When an In atom (bonded to 5 O at 2.11 to 2.25 Å; 2.4 Å from the defect's centre; 0.1 Å into the amorphous In3GaZn2O8 from the interface) at an O vacancy (charge +2; 0.7 Å into the amorphous In3GaZn2O8 from the interface) in a stack of amorphous HfO2 on amorphous In3GaZn2O8 is calculated with PBEsol ΔSCF on HSE06 geometries (remark: atoms' shifts narrowly missed their lab check; one small model of the interface), the final-state (screening) part of the In 3d shift (relative to the mean line inside the amorphous In3GaZn2O8 without the defect) is -0.08 eV.